First-principles data

formula & system & method & density of states within about 0.4 eV of the Fermi energy [states/eV per atom] & near-E$_{F}$ spin polarization [%] & total spin moment m$_{s}$ of the cell [μB] & maximum spin magnetic moment on a single atom [μB] \\
\hline
D03 Fe$_{3}$Ga & point defect Ni$_{Fe}$ (next to 8 Fe), substitution level 1/24 & r2SCAN & 0.791 & -57.66 & 59.31 & 2.743 \\